SnSi3 (space group P3m1), at 1 GPa
functional: SCAN
volume: 23.0 Å³/atom

In₇PAs₆ (space group R3m)
functional: SevenNet-0+D3(BJ) (machine-learned potential)
volume: 27.9 Å³/atom